Calculated properties

an O vacancy holding two H in amorphous In-Ga-Zn oxide (In:Ga:Zn = 5:1:3) (mean over sites) was studied in HISS + transition-state theory with r2SCAN prefactors (remark: a learned potential made the glass; not checked against measurements), where its log10 of the jump rate in Hz at 100 °C, lowest-barrier H hop between metal neighbours, charge state 0 equals 0.9, its log10 of the jump rate in Hz at 250 °C, lowest-barrier H hop between metal neighbours, charge state 0 equals 4.5 and its log10 of the jump rate in Hz at 400 °C, lowest-barrier H hop between metal neighbours, charge state 0 equals 6.5.